Calculated properties

According to r²SCAN, an extra Rh atom in amorphous Na2Si2O5 (charge 0, mean over cells) (remark: a learned potential made the glass) has a Bader charge of Rh (at the start of migration) of -0.03 e, a net spin moment (at the start of migration) of 1 μB, a distance from Rh to its nearest atom (at the start of migration) of 2.08 Å and a strain energy of the glass (at the start of migration) of 3.02 eV.

At the r²SCAN level, a single interstitial Rh atom in a-HfAl₂O₅ (charge +1, mean over cells) (remark: a learned potential made the glass) shows a Bader charge of Rh (at the start of migration) of 0.49 e, a net spin moment (at the start of migration) of 0.0 μB, a distance from Rh to its nearest atom (at the start of migration) of 2.05 Å and a strain energy of the glass (at the start of migration) of 0.64 eV.